Simulation summary

Au3Cu (P63/mmc) was studied in EAM (force field), where its Hill-averaged shear modulus G_H equals 16.07 GPa, its Young's modulus E in the Hill approximation equals 46.92 GPa, its ΔE (vs. Pm-3m phase) equals 1.24 meV atom⁻¹, its Hill-averaged Poisson ratio equals 0.460, its polycrystalline longitudinal sound velocity equals 3.480 km/s and its S-wave velocity of the polycrystalline material equals 0.950 km/s.